- TaWIr3Co3 (Amm2): r²SCAN a 4.281 Å, b-axis lattice constant 5.394 Å, cell parameter along the c axis 9.176 Å
- InGaBSb3 (Imm2, orthorhombic): PBEsol volume 26.4 Å^3/atom